Within rev-vdW-DF2, the reaction AlH(CH3)2* → AlH(CH3)* + CH3* on Al-terminated γ-TiAl(110) precovered with 17.5 Al per nm² (supercell area of 1.37 nm²) (remark: this method missed its lab check on clean surfaces' barriers; the barrier may be far too high, as the top wasn't joined to the reactant; no saddle, as the path falls straight to the products) is found to have a maximum energy along the proposed path relative to the separately adsorbed products of 0.32 eV and an energy of the highest point on the proposed path relative to the gas-phase reactant of -0.99 eV.
the reaction Si3H8* → SiH3SiH2* + SiH3* on Ni/Si-terminated NiSi(111) precovered with 1.9 Me-amd per nm² (1.54 nm² cell, Me-amd: N,N'-dimethylacetamidinate) was studied in rev-vdW-DF2 (remark: this method missed its lab check on clean surfaces' barriers; the layer rearranges into a higher form than its reference, and a lower one may exist; the search may have missed a lower arrangement of the layer; the barrier may be far too high, as the top wasn't joined to the reactant; no saddle, as the path falls straight to the products), where its maximum energy along the proposed path relative to the separately adsorbed products equals 1.80 eV and its energy of the highest point on the proposed path relative to the gas-phase reactant equals 0.02 eV.